First-principles data

Compound, Case, Functional, Remark, Switching barrier [meV per 5-atom cell]
Ga₂S₃ monolayer in the α-In₂Se₃ structural family, "-2% in-plane biaxial strain, coherent polarization reversal, lattice parameters held fixed", HSE06 on r²SCAN+rVV10 geometries, not checked against measurements; not at this method's own saddle, 107.53